Calculated properties

Task: estimate the r²SCAN+rVV10 result for V2O5 (Fdd2).
Answer: heat of formation -2.4 eV/atom
As measured, V2O5 (orthorhombic, Pmmn) has a formation enthalpy of -1551 kJ/mol (298 K).

Task: estimate the r²SCAN+rVV10 result for Sr2Ag2Te (P-3m1).
Answer: heat of formation -0.9 eV/atom

Task: estimate the r²SCAN+rVV10 result for K3Pb3Sn2SiH3 (P31m).
Answer: heat of formation -0.2 eV/atom

Q: What does DFT (r2SCAN) give for AcRu2As2 (I4/mmm)?
A: The heat of formation is -0.8 eV/atom.

Q: What does DFT (r2SCAN) give for Ba2CdSi2O7 (P-42_1m)?
A: The heat of formation is -2.9 eV/atom.

Task: estimate the r²SCAN+D4 result for Cd(IO3)2 (P212121).
Answer: heat of formation -0.6 eV/atom

Task: estimate the DFT (r2SCAN) result for BiGaWO6 (P312).
Answer: heat of formation -2.0 eV/atom

Q: What does DFT (r2SCAN) give for MgAs2O4 (P42/mbc)?
A: The heat of formation is -1.8 eV/atom.

Task: estimate the hybrid DFT (HSE06) result for SrCuI3 (I-4m2).
Answer: heat of formation -1.2 eV/atom

Q: What does DFT (r2SCAN) give for Th2Pd3Ge4 (Cmcm)?
A: The heat of formation is -0.8 eV/atom.

Q: What does DFT (r2SCAN) give for KPdH2 (Cmcm)?
A: The heat of formation is -0.2 eV/atom.

Task: estimate the r²SCAN+rVV10 result for SrGa2I4 (Cmmm).
Answer: heat of formation -1.0 eV/atom

Task: estimate the DFT (r2SCAN) result for Ir5Zn2B2As (P4/mbm).
Answer: heat of formation -0.2 eV/atom

Task: estimate the DFT (r2SCAN) result for Li2NiGe (F-43m).
Answer: heat of formation -0.3 eV/atom

Task: estimate the r²SCAN+rVV10 result for CsSnBiAs2 (P3m1).
Answer: heat of formation -0.3 eV/atom

Q: What does DFT (r2SCAN) give for TaNbB4 (Pmmm)?
A: The heat of formation is -0.7 eV/atom.